r2SCAN run on Sc2ZrGa4 [I4/mmm] finished: nearest-neighbour Ga–Ga distance = 2.57 Å, nearest-neighbour bond length d(Sc–Ga) = 2.82 Å, nearest-neighbour bond length d(Zr–Ga) = 2.87 Å
r2SCAN run on Ru1 Si1 V6 [Pm-3] finished: DOS at EF = 0.76 per eV per atom
r2SCAN run on Ba1 Ga2 Pd5 [Immm] finished: bare conduction-electron plasma energy Ep = 3.95 eV, minimum Drude plasma frequency over polarization directions = 3.29 eV, plasmonic quality factor −ε1/ε2 at 633 nm = 0.07, solar absorptivity of the opaque material = 42 %, daylight transmittance of a 10 nm film = 21 %, hyperbolic spectral bandwidth Δ(ħω) = 0.00 eV
r²SCAN+U run on Fe1 La1 O3 [Imma] finished: E above hull = 0.0 meV/atom, density = 6.62 g cm⁻³; vs measured: Fe1 La1 O3 (orthorhombic perovskite, Pbnm, Pnma): density 6.705 g/cm³ (powder, XRD Rietveld refinement)
r²SCAN+U+rVV10 run on Br9 K3 Ti2 [P2_1] finished: hole effective mass mh* at 2° from [001] = 6.2 m₀, mh* (2° from a*) = 44 m₀
r2SCAN run on TiAu4In [Pmmm] finished: average Bader charge of Ti = 1.56 e, average Bader charge of Au = -0.61 e, average Bader charge of In = 0.89 e
r2SCAN run on Mg3 Rh2 Ru1 Sn3 [P-62m] finished: bare conduction-electron plasma energy Ep = 4.03 eV, minimum Drude plasma frequency over polarization directions = 3.73 eV, energy of the lowest-lying plasmon = 16.46 eV, plasmonic quality factor −ε1/ε2 at 633 nm = 0.06, solar absorptivity of the opaque material = 43 %, daylight transmittance of a 10 nm film = 32 %
r2SCAN run on Sc4Pt3Ga [R-3m] finished: unscreened plasma frequency = 4.50 eV, Fermi velocity vF (rms) = 5.27 ×10⁵ m/s, electrical resistivity times electron MFP = 13.4 ×10⁻¹⁶ Ω m², lowest free-carrier plasma energy = 3.71 eV, maximum Drude plasma frequency = 4.85 eV, ρλ product along the best axis = 11.8 ×10⁻¹⁶ Ω m²
r2SCAN run on Ir2 Mg1 Rh1 Sn2 Y3 [Amm2] finished: mean atoms-in-molecules (AIM) basin volume for Y = 15.3 Å^3, mean atoms-in-molecules (AIM) basin volume for Mg = 7.1 Å^3, mean atoms-in-molecules (AIM) basin volume for Rh = 26.8 Å^3, mean atoms-in-molecules (AIM) basin volume for Ir = 31.8 Å^3, mean atoms-in-molecules (AIM) basin volume for Sn = 22.7 Å^3
r²SCAN+rVV10 run on Fr1 La1 S2 [P6_3/mmc] finished: electron effective mass = 0.60 m₀
r²SCAN+rVV10 shifted to the HSE06 gap run on ordered BaAs0.5P0.5 [Cm] finished: calculated offset of the absorption onset above the band gap = 0.28 eV, direct optical absorption onset E_onset at 10 μm⁻¹ = 1.40 eV, absorption coefficient at 589 nm from direct transitions = 17 per μm, limiting efficiency of a 0.5-micrometre-thick solar cell based on the direct absorption spectrum = 9.4 %
r²SCAN shifted to the HSE06 gap run on Be1 Li4 O3 [Cc] finished: direct optical absorption onset E_onset at 1 μm⁻¹ = 6.44 eV, calculated offset of the absorption onset above the band gap = 0.10 eV, direct optical absorption onset E_onset at 10 μm⁻¹ = 7.14 eV, absorption coefficient at 589 nm from direct transitions = 0.00 per μm, limiting efficiency of a 0.5-micrometre-thick solar cell based on the direct absorption spectrum = 0.0 %